Simulation summary

Mo(110)/Y$_2$SiO$_5$($\bar{1}$11)
functional: r2SCAN+rVV10
remark: this method failed a lab check: a work of adhesion's change between two substrates
reversible work per unit area to separate the interface into two free surfaces: 1.45 J/m^2
interfacial work of adhesion (bounded above by 2γ of the metal): 1.45 J/m^2
contact angle θ: 125 °